{"formula": "In₄PBi₃", "sg": "Amm2", "case": "uniaxial [010] strain of +1%, laterally clamped", "xc": "DFT (LDA)", "nearest-neighbor distance averaged over all atoms [Å]": 2.870, "minimum first-shell coordination distance d_min of P [Å]": 2.680, "distance from P to its farthest first-shell neighbor [Å]": 2.959}
{"formula": "ScSbS₃", "case": "freestanding sheet", "xc": "DFT-PBEsol", "nearest-neighbor distance averaged over all atoms [Å]": 2.585, "thickness between the outermost atoms [Å]": 6.133, "lattice parameter along the a axis [Å]": 3.778, "mean first-shell distance at the S site [Å]": 2.675}
{"formula": "MnCoRh₆", "sg": "P4/mmm", "case": "lattice fixed to that of MnCoPt₆", "xc": "DFT-r2SCAN", "nearest-neighbor distance averaged over all atoms [Å]": 2.717, "mean distance d_avg of the 12 nearest atoms from the Rh site [Å]": 2.755}
{"formula": "TaIr₃", "sg": "Pm3̄m", "case": "lattice fixed to that of HfIr₃", "xc": "DFT-PBE", "nearest-neighbor distance averaged over all atoms [Å]": 2.804, "mean distance d_avg of the 12 nearest atoms from the Ta site [Å]": 2.804}